Computed values

GaBiO4 (P3121, No. 152), biaxially strained by -3% in the (0001) plane
functional: SevenNet-l3i5+D3(BJ) (machine-learned potential)
strain energy: 2.582 meV/atom
average in-plane stress (σxx + σyy)/2 (tensile > 0): -0.894 GPa